Calculated properties

| Crystal | System | Method | Remark | Bader charge on Ge at the site of attack [e] | Bader effective charge of the departing Ge atom [e] |
|---|---|---|---|---|---|
| GeSe with an amorphous structure | reaction Ge-Ge + H2O → Ge-OH + H-Ge of one molecule with one Ge-Ge bond, at one 2.59 Å bond picked for a low transition state and for a low product, with the attacked Ge bonded to 2 Se and 1 Ge, and the leaving Ge to 3 Se and 1 Ge at angles of 107°, 116° and 122° to the bond, before the molecule comes | r²SCAN+rVV10 | a learned potential made the glass | 0.52 | 0.66 |